DFT results

r2SCAN meta-GGA predicts that interstitial O near the interface of amorphous HfO2 on amorphous In2O3 (2.5 Å into the amorphous HfO2 from interface 1, bonded to 2 Hf + 1 O at charge +2, bonded to 3 Hf at charge -2) (remark: one site in one model; shallow levels aren't counted; includes a wider rearrangement of the stack; the defect moves or rebonds away from this site; its depth differs with its charge) has a stable charge state at the a-In2O3 VBM of 2 e and a q(E_F = E_CBM), a-In2O3 of -2 e.